First-principles data

vdW-DF-C09 run on YCl (R-3m) finished: electronic density of states near the Fermi level (within about 0.2 eV) = 1.616 states/eV per atom, mean Fermi speed = 0.928 10⁵ m/s